First-principles data

SiO₂(101) (α-cristobalite) with 4.9 F nm⁻², top Si atom (originally bonded to 3 O and 1 F) carrying 1 acnac (the surface has 1 F fewer; acnac = 4-iminopent-2-en-2-olate), 1.63 nm² cell by r²SCAN+rVV10 → atomic charge of Si from Bader analysis 3.35 e, Q_Bader(ligands, total) -0.77 e, outward atomic displacement of Si 0.25 Å, minimum bond length of the Si atom to the surface 1.64 Å, remaining surface coordination of the Si atom, ligands excluded 3